DFT results

According to r²SCAN+SOC, the (100) facet of HfNi₇As₂ [I4/mmm, tetragonal] (5.6 Å film) has a mean density of states in a window of roughly ±0.2 eV centred on EF of 0.659 states/eV per atom. At the optB88-vdW level, the (001) facet of K₂Pd₃Te₄ [Fmmm, orthorhombic] (13.5 Å film) shows a surface energy of 0.20 J m-2. According to BLYP, Si on the Al site (Si_{Al}) (site 1 of 3) in ZrGa2-type TiAl₂ (1 in 24) has a mean density of states in a window of roughly ±0.4 eV centred on EF of 0.469 states/eV per atom. At the optPBE-vdW level, PtTa2Te3Se3 [Cm] (remark: doubtful: it includes the strain energy of another functional's geometry) shows a ΔH_mix relative to PtTa₂Se₆ (C2/m) and PtTa₂Te₆ (C2/m) of 5.123 meV atom⁻¹. At the r²SCAN level, the (0001) surface of corundum-type In2O3 [R-3c] (4.9 Å film) shows a surface energy of 1.39 J m-2. At the HSE level, B on the C site (B_{C}) in RbCrC₂O₆ [R3̄, rhombohedral] (1 in 8) shows a lattice parameter a of 4.821 angstrom, a c-axis length of 19.27 angstrom, a ⟨dNN⟩ (dopant site, 3-fold coordination) of 1.352 angstrom and a relative change in volume per atom of 0.375 %. According to GGA-PBEsol, Ti3Mo [Imma] has a lattice parameter a of 6.396 angstrom, a length of lattice vector b of 6.401 angstrom, a c-axis length of 6.207 angstrom, a crystallographic density Dx of 6.262 g cm⁻³, an average nearest-neighbor distance of 2.721 angstrom and a minimum nearest-neighbour distance of 2.713 angstrom. According to r²SCAN, Li₄CuNBr₂ [Immm, orthorhombic] (remark: doubtful) has a harmonic mean of the directional hole effective masses of 1.092 m₀. According to r²SCAN, Ti on the Mo site (Ti_{Mo}) in Chevrel-phase Mo₆BiSe₈ (1 in 12) has a ⟨dNN⟩ (dopant site, 9-fold coordination) of 2.749 angstrom. At the SOGGA level, Al on the Sn site (Al_{Sn}) in Au₂Cu₂Sn [P4/mbm, tetragonal] (1 in 6) shows a mean density of states in a window of roughly ±0.4 eV centred on EF of 0.281 states/eV per atom. According to OFR2, a neutral vacancy on the La sublattice (V_{La}) in LaYGa₂Al₂ [P3̄m1, trigonal] (24-atom cell, from the pure elements) (remark: doubtful: it includes the strain energy of another functional's geometry) has a formation energy of 4.29 eV. At the r²SCAN level, Ir₆Cu₆Al₁₁Ga [P1, triclinic] (close pair) (remark: doubtful: the cells may differ in a second way, such as a distortion that only some of them made, so their differences needn't come from the stated change) shows a pairwise interaction energy ΔE_int (positive = repulsive) of -0.180 eV. According to HSE, a neutral Ag vacancy (site 2 of 3) in Ag5Al [P4/mmm] (24-atom cell) has a mean density of states in a window of roughly ±0.4 eV centred on EF of 0.261 states/eV per atom. At the HSE level, Ge₂MnSe₄ [R3̄m, rhombohedral] shows a max. atomic spin moment ms of 4.210 Bohr magnetons. According to HSE, Co on the Te site (Co_{Te}) in γ-TeO₂ [P2₁2₁2₁, orthorhombic] (1 in 8) has a computed largest gap near EF of 1.808 eV, a computed energy gap between occupied and unoccupied states of 1.808 eV, a total spin magnetic moment of the cell of 5 Bohr magnetons and a max. atomic spin moment ms of 3.150 Bohr magnetons. Experimentally, undoped TeO2 (P41212) has an optical gap of 3.5 eV. At the N12 level, Cd substituting for Ca in CaMgY2Au4 [R-3m] (1 in 4) shows a mean density of states in a window of roughly ±0.4 eV centred on EF of 0.558 states/eV per atom. At the HSE level, a neutral vacancy on the Bi sublattice (V_{Bi}) in KBiSe₂ [R3m, rhombohedral] (28-atom cell, from the pure elements) (remark: doubtful: it includes the strain energy of another functional's geometry) shows a formation energy of 5.00 eV. According to r²SCAN+SOC, Ge on the P site (Ge_{P}) (site 3 of 3) in Ga₈P₇As [Fmm2, orthorhombic] (1 in 14) (remark: doubtful) has a substitutional energy of 1.66 eV. At the r²SCAN level, Se substituting for Bi in CsNaTlBi [R3m] (1 in 8) shows a total spin magnetic moment of the cell of 1 Bohr magnetons and a max. atomic spin moment ms of 0.114 Bohr magnetons. At the GGA-PBEsol level, Pt on the Ir site (Pt_{Ir}) in TaIrNiZn [I4̄m2, tetragonal] (1 in 8) shows a mean density of states in a window of roughly ±0.4 eV centred on EF of 0.605 states/eV per atom. At the HSEsol level, the (001) facet of InAlSe₂ [C2/c, monoclinic] (12.3 Å film) shows an ionization energy of 5.38 eV. According to HSEsol, the (100) facet of Co₃Si [Pmmn, orthorhombic] (5.9 Å film) has a computed E_gap of 0.00 eV. In experiments on bulk Co3Si (phase not stated), the band gap is 0 eV (metallic, no gap). According to r²SCAN+SOC, the (010) facet of Ta₅Sn [Cmmm, orthorhombic] (6.8 Å film) has a surface energy of 3.24 J m-2. According to HSE, Sn2BiSbTe5 [Cm] has a computed E_gap of 0.00 eV.